Computed values

Task: estimate the r²SCAN+U+rVV10 result for triclinic InV(BF4)F2 (P1, No. 1).
Answer: bulk interlayer spacing 5.93 Å and closest interlayer contact distance 3.22 Å

Task: estimate the r²SCAN+rVV10 result for orthorhombic C8H7BF3K (Pca2_1, No. 29).
Answer: bulk interlayer spacing 18.63 Å and closest interlayer contact distance 2.47 Å

Q: What does r²SCAN+rVV10 give for monoclinic zirconium niobium telluride ZrNbTe4 (P2/m, No. 10)?
A: The bulk interlayer spacing is 6.78 Å and the closest interlayer contact distance is 3.84 Å.

Q: What does r²SCAN+rVV10 give for monoclinic niobium telluride NbTe2 (C2/m, No. 12)?
A: The bulk interlayer spacing is 6.70 Å and the closest interlayer contact distance is 3.59 Å.

Task: estimate the r²SCAN+rVV10 result for orthorhombic GaSCl (Pmn2_1, No. 31).
Answer: bulk interlayer spacing 7.37 Å and closest interlayer contact distance 3.65 Å

Q: What does r²SCAN+rVV10 give for monoclinic potassium tin bromide KSn2Br6 (C2/m, No. 12)?
A: The bulk interlayer spacing is 8.81 Å and the closest interlayer contact distance is 3.25 Å.

Q: What does r²SCAN+rVV10 give for orthorhombic C9H11ClCu2O10 (Cmcm, No. 63)?
A: The bulk interlayer spacing is 3.59 Å and the closest interlayer contact distance is 1.81 Å.

Q: What does r²SCAN+rVV10 give for monoclinic potassium plutonium tin sulfide KPuSnS3 (P2_1/m, No. 11)?
A: The bulk interlayer spacing is 11.00 Å and the closest interlayer contact distance is 3.41 Å.